First-principles data

Compound	Symmetry	Theory	Result
Eu5Ta4O15	P-3m1	r2SCAN	degree of spin polarization of the current 72 %
Na2Cu2S3	C2/m	r2SCAN	formation energy per atom -0.72 eV per atom
C12H2F8N2S4	P21/c	r2SCAN+rVV10	atomic volume 12.6 Å3/atom
CaPaCl6	C2/m	r2SCAN+rVV10	hole effective density of states (Nv) at 300 K 2.5e+21 cm^-3; spacing between the uppermost valence band and the next one of like spin 2.90 eV; energy spacing ΔE between the α- and β-spin valence-band tops 2.93 eV